First-principles data

* Ag3Zr (P63/mmc): GGA-PBEsol ΔHf 0.00 eV per atom
* Te3SeO8 (Ama2): HSE06+D3(BJ) ΔHf -0.87 eV per atom